With DFT (r2SCAN), we obtain for Ta2MoN5 (space group Pma2) a formation energy of -0.92 eV/atom. Calculations on Cu5Se3 (space group Pmmn) with HSE06+D3 yield a formation energy of -0.16 eV/atom. Calculations on TiGeNbTe4 (space group P-1) with r2SCAN+rVV10 yield a formation energy of -0.59 eV/atom. With r2SCAN+rVV10, we obtain for NiCo3S4 (space group R3m) a formation energy of -0.41 eV/atom. With r2SCAN+rVV10, we obtain for Sc3AsO6 (space group P3) a formation energy of -3.21 eV/atom. Calculations on Cr2GeO5 (space group P-1) with r2SCAN+U+rVV10 yield a formation energy of -2.21 eV/atom. With DFT (r2SCAN), we obtain for LaYTiO5 (space group Pnma) a formation energy of -3.70 eV/atom. With r2SCAN+U, we obtain for Sr2Ca2Cu2Fe2O9 (space group P4/mmm) a formation energy of -2.24 eV/atom. With r2SCAN+rVV10, we obtain for Sr2ThS4 (space group I-42d) a formation energy of -2.40 eV/atom. Calculations on Au5VO4 (space group I-4) with r2SCAN+U yield a formation energy of -0.63 eV/atom. Calculations on GeRuO4 (space group Cmmm) (spin-restricted) with DFT (r2SCAN) yield a formation energy of -1.38 eV/atom. With DFT (r2SCAN), we obtain for CoNi3 (space group P63/mmc) a formation energy of 0.02 eV/atom. Calculations on NbNF2 (space group P21/c) with r2SCAN+rVV10 yield a formation energy of -2.49 eV/atom. Calculations on Rb5S4F (space group I4/mcm) with r2SCAN+rVV10 yield a formation energy of -1.43 eV/atom. Calculations on Ba2MoSnAs4 (space group P-1) with DFT (r2SCAN) yield a formation energy of -0.71 eV/atom. With DFT (r2SCAN), we obtain for Y2MoO6 (space group P2/c) (no spin) a formation energy of -3.20 eV/atom. Calculations on Zn2O (space group Cmc21) with DFT (r2SCAN) yield a formation energy of -1.06 eV/atom. Calculations on Pd2AgZn3 (space group P4/mmm) (spin-restricted) with DFT (r2SCAN) yield a formation energy of -0.40 eV/atom. Calculations on Cu2Be2O5 (space group P-3m1) with DFT (r2SCAN) yield a formation energy of -1.47 eV/atom. With DFT (r2SCAN), we obtain for TlPd2TiO5 (space group P3m1) a formation energy of -1.48 eV/atom. With DFT (r2SCAN), we obtain for Ru4C (space group R-3m) a formation energy of 0.09 eV/atom. Calculations on CoRhSi (space group Cmcm) with DFT (r2SCAN) yield a formation energy of -0.55 eV/atom. With DFT (r2SCAN), we obtain for La3Hf4N3 (space group P1) a formation energy of -1.14 eV/atom. Calculations on MnMoN2 (space group R3m) with DFT (r2SCAN) yield a formation energy of -0.64 eV/atom. Calculations on CoRhBi2 (space group P-3m1) with OFR2 yield a formation energy of 0.04 eV/atom. Calculations on W2RhZn (space group Pmma) with DFT (r2SCAN) yield a formation energy of -0.18 eV/atom. Calculations on ScMoSbO6 (space group Pna21) with r2SCAN+rVV10 yield a formation energy of -2.40 eV/atom. With DFT (r2SCAN), we obtain for Au2AgGa (space group P1) a formation energy of -0.13 eV/atom. Calculations on tetrataenite (FeNi) with DFT (r2SCAN) yield a formation energy of -0.10 eV/atom. With DFT (r2SCAN), we obtain for Sr4Mo4O11 (space group C2/m) a formation energy of -2.50 eV/atom. Calculations on ZnAl2S4 (space group R32) with DFT (r2SCAN) yield a formation energy of -1.00 eV/atom. Calculations on La3Rh2Pt (space group C2/c) with DFT (r2SCAN) yield a formation energy of -0.95 eV/atom.